Computed values

Crystal & Symmetry & Method & Remark & Volume [Å³/atom] \\
\hline
GdAgGa2Al & I-4m2 & PBEsol+U & - & 18.7 \\
HfPSe & Immm & r²SCAN+SOC & - & 18.9 \\
TiTa2 & I4/mmm & AM05 & - & 17.2 \\
TiFe4Au & F-43m & r2SCAN & doubtful & 13.4 \\